Computed values

According to full matrix elements in PBEsol, on HSE06's bands, GaSe (P-6m2) has a hole mobility from full matrix elements of 140 cm²/(V s).
At the r²SCAN+rVV10 level, Mg3BiN (Pm-3m) (temperature: 300) shows a lattice thermal conductivity along c at 300 K by the Boltzmann equation in r2SCAN of 6.98 W/(m K).